Simulation summary

Within PBEsol on rescaled r²SCAN geometries, a free-standing (110) nanofilm (thickness 1.83 nm) of aluminum (Al) (Fm-3m) (13 atomic layers) (remark: not checked against measurements) is found to have an energy per atom relative to the bulk crystal at 0 K of 0.126 eV atom⁻¹ and a (E − E_bulk)/A at 0 K (A the nominal surface area) of 1.15 J/m^2.
Within DFT (r2SCAN), a free-standing 0.46 nm thick (111) film of Mo (Im-3m) (5 atomic layers) (remark: not checked against measurements) is found to have an energy per atom relative to the bulk crystal at 0 K of 1.366 eV atom⁻¹ and a (E − E_bulk)/A at 0 K (A the nominal surface area) of 3.17 J/m^2.
A free-standing [2-1-10] nanowire (d = 1.53 nm) of osmium (Os) (P63/mmc) (36 atoms per repeat) was studied in DFT (r2SCAN) (remark: not checked against measurements), where its energy per atom relative to the bulk crystal at 0 K equals 0.866 eV atom⁻¹ and its (E − E_bulk)/A at 0 K (A the nominal surface area) equals 3.78 J/m^2.
Within PBEsol on rescaled r²SCAN geometries, a free-standing (100) nanofilm (thickness 2.9 nm) of copper dialuminide (CuAl2) (I4/mcm) (29 atomic layers, both faces Al-terminated and cut 1.09 Å above the next Al layer) (remark: not checked against measurements) is found to have an energy per atom relative to the bulk crystal at 0 K (excess atoms referenced to Al metal) of 0.081 eV atom⁻¹ and a 0 K surface excess energy per nominal area with a metallic Al reservoir for off-stoichiometric atoms of 1.30 J/m^2.
Within PBEsol on rescaled r²SCAN geometries, a free-standing (110) nanofilm (thickness 0.21 nm) of ruthenium aluminide (RuAl) (Pm-3m) (1 atomic layer) (remark: not checked against measurements) is found to have an energy per atom relative to the bulk crystal at 0 K of 2.008 eV atom⁻¹ and a (E − E_bulk)/A at 0 K (A the nominal surface area) of 2.57 J/m^2.
A free-standing (111) nanofilm (thickness 4.03 nm) of silver (Ag) (Fm-3m) (17 atomic layers) was studied in PBEsol on rescaled r²SCAN geometries (remark: not checked against measurements), where its energy per atom relative to the bulk crystal at 0 K equals 0.052 eV atom⁻¹ and its (E − E_bulk)/A at 0 K (A the nominal surface area) equals 1.00 J/m^2.
A free-standing (100) nanofilm (thickness 0.72 nm) of nickel disilicide (NiSi2) (Fm-3m) (5 atomic layers, both faces Si-terminated) was studied in RPBE on rescaled r²SCAN geometries (remark: not checked against measurements), where its per-atom excess energy E_exc vs. bulk (0 K, extra atoms vs. diamond Si) equals 0.320 eV atom⁻¹ and its nominal-area surface energy γ (0 K, excess atoms at the chemical potential of bulk Si in the diamond structure) equals 1.37 J/m^2.
Within PBEsol on rescaled r²SCAN geometries, a free-standing (111) nanofilm (thickness 2.27 nm) of copper (Cu) (Fm-3m) (11 atomic layers) (remark: not checked against measurements) is found to have an energy per atom relative to the bulk crystal at 0 K of 0.100 eV atom⁻¹ and a (E − E_bulk)/A at 0 K (A the nominal surface area) of 1.61 J/m^2.
Within r²SCAN on rescaled PBEsol geometries, a free-standing (111) nanofilm (thickness 1.8 nm) of cobalt (Co) (Fm-3m) (9 atomic layers) (remark: not checked against measurements) is found to have an energy per atom relative to the bulk crystal at 0 K of 0.176 eV atom⁻¹ and a (E − E_bulk)/A at 0 K (A the nominal surface area) of 2.38 J/m^2.
A free-standing [111] nanowire (d = 0.57 nm) of iridium (Ir) (Fm-3m) (12 atoms per repeat) was studied in PBEsol on rescaled r²SCAN geometries (remark: not checked against measurements), where its energy per atom relative to the bulk crystal at 0 K equals 2.181 eV atom⁻¹ and its (E − E_bulk)/A at 0 K (A the nominal surface area) equals 3.53 J/m^2.
A free-standing (0001) nanofilm (thickness 2.35 nm) of ruthenium (Ru) (P63/mmc) (11 atomic layers) was studied in PBEsol on rescaled r²SCAN geometries (remark: not checked against measurements), where its energy per atom relative to the bulk crystal at 0 K equals 0.216 eV atom⁻¹ and its (E − E_bulk)/A at 0 K (A the nominal surface area) equals 3.03 J/m^2.
Within DFT (r2SCAN), a free-standing [110] nanowire (d = 1.83 nm) of rhodium aluminide (RhAl) (Pm-3m) (84 atoms per repeat, as Al42Rh42) (remark: not checked against measurements) is found to have an energy per atom relative to the bulk crystal at 0 K of 0.452 eV atom⁻¹ and a (E − E_bulk)/A at 0 K (A the nominal surface area) of 2.51 J/m^2.